Formula & Symmetry & Theory & Calculated smallest direct gap [eV] \\
\hline
SrYCuS2Se & Cmcm & SCAN0 & 3.176 \\